Simulation summary

DFT-LDA run on monoclinic Y3Zn2CdIn6 (C2/m, No. 12) (remark: doubtful: it includes the strain energy of another functional's geometry) finished: ΔE_mix vs. P4/mmm YZnIn2 and P4/mmm YCdIn2 = 3.242 meV/atom